With r²SCAN, we obtain for a Ga atom (bonded to 4 O; 2.46 Å from the defect) at an O vacancy (charge 0; the missing O was bonded to 1 In and 2 Ga; nearest metals In at 1.6 Å, Ga at 1.6 Å, Ga at 2.5 Å, Ga at 3.3 Å and Ga at 3.6 Å) in amorphous InGaZnO4 of low density (4.75 g/cm³) (remark: not checked against measurements; a learned potential made the glass; includes a lasting rearrangement of the glass; with the core hole its sign may differ) an initial-state Ga 1s core-level binding energy shift relative to the Ga average in the defect-free film of 0.24 eV and a Ga 1s binding energy shift without final-state effects, relative to the same atom in the absence of the defect of 0.01 eV.